Computed values

HSE06 on r²SCAN geometries predicts that an O atom (bonded to 1 In, 1 Ga and 1 Zn; 3.18 Å from the defect) at an O vacancy holding two H (charge 0; as two H on metals; the missing O was bonded to 3 In and 1 Ga; nearest metals Ga at 1.9 Å, In at 2.3 Å, In at 2.4 Å, In at 2.8 Å and In at 3.6 Å) in reduced-density amorphous InGaZnO₄ (ρ = 5.53 g cm⁻³) (remark: such values missed their lab check; a learned potential made the glass; includes a lasting rearrangement of the glass) has a quadrupole coupling C_Q of ¹⁷O of 4.36 MHz.